methylated amorphous SiO2 (a model of SiOCH), with 2.8 Si-CH3 and 1.4 OH per nm², reaction O-[C3H9Si]* + AlEt3 → O-AlEt2* + [C3H9Si]Et (AlEt3 = triethylaluminium) at a full inhibitor layer of (dimethylamino)trimethylsilane (bound by SiMe3(NMe2) + H* → SiC3H9* + C2H7N; 0.7 per nm²), 1.45 nm² cell, gas at 10 Pa
functional: transition-state theory on r²SCAN+rVV10
remark: not checked against measurements; one patch of a glass that a learned potential made; the slab may have a lower form; with estimated vibrations
log10 of the net rate per site in s⁻¹, ignoring competing reactions (150 °C): -14.7
log10 of the net rate per site in s⁻¹, ignoring competing reactions (250 °C): -12.7
log10 of the net rate per site in s⁻¹, ignoring competing reactions (350 °C): -11.3